Simulation summary

Q: What does hybrid DFT (HSE06) give for Ca2 Ga2 H2 O8 Si1 (space group I-42m)?
A: The calculated E_gap is 5.54 eV.

Q: What does DFT (r2SCAN) give for Au3 La1 Sc2 (space group P4/mmm)?
A: The perceptual lightness L* is 76, the CIE 1976 a* coordinate is -7, the CIELAB b* (+ yellow, − blue) is 10 and the CIELAB chroma C* is 12.

Q: What does DFT (r2SCAN) give for Au3 Gd3 In1 Mg2 (space group Amm2)?
A: The N(EF) is 0.63 per eV per atom.

Q: What does r2SCAN+rVV10 give for C13H19N5O3 (space group P-1)?
A: The C 2p PDOS per atom integrated over occupied states is 2.6, the centre of gravity of the occupied C 2p states with respect to the top of the valence band is -4.78 eV, the H 1s PDOS per atom integrated over occupied states is 0.7, the centre of gravity of the occupied H 1s states with respect to the top of the valence band is -4.93 eV, the O 2p PDOS per atom integrated over occupied states is 4.7 and the centre of gravity of the occupied O 2p states with respect to the top of the valence band is -2.54 eV.